Computed values

With PBEsol, we obtain for SrPI in I4mm a DOS near EF (about ±0.2 eV) of 0.208 states/eV per atom and an average Fermi velocity of 2.545 10⁵ m/s.

Calculations on MoReS4 in P-6m2 with vdW-DF-C09 yield a DOS near EF (about ±0.2 eV) of 0.600 states/eV per atom.

Calculations on Ca6AuSiN2 in Fm-3m (on the lattice of Ca6SiGeN2) with SCAN yield a DOS near EF (about ±0.2 eV) of 0.567 states/eV per atom.

With r2SCAN, we obtain for HfMoN2 in P4/mmm (on the lattice of HfZrN2) a DOS near EF (about ±0.2 eV) of 0.716 states/eV per atom and an average Fermi velocity of 4.283 10⁵ m/s.